Crystal; System; Method; Remark; Smallest bonded Al–O distance [angstrom]; Longest Al–O bond length [angstrom]
bare a-Al2O3 surface; "surface Al atom (bonded to 4 O; 2.4 Å below the adsorbate-free surface's top heavy atom) beside intact adsorbed BCl3, coverage 0.90 per nm²"; r2SCAN+rVV10; "one small patch, and a learned potential made the glass; at best metastable, as a reacted form is lower; a bond of the surface opens"; 1.74; 1.79